DFT results

Q: What does DFT (PBEsol) give for rhombohedral Ni3C (+2% biaxial strain in the (10-10) plane, other dimensions held)?
A: The electronic density of states near the Fermi level (within about 0.2 eV) is 0.670 states/eV per atom, the E_strain is 10.90 meV/atom and the average in-plane normal stress (+ tensile, − compressive) is 8.741 GPa.

Q: What does LDA+SOC give for tetragonal LaLi4Ag2 (I4/mmm, #139)?
A: The electronic density of states near the Fermi level (within about 0.2 eV) is 0.645 states/eV per atom.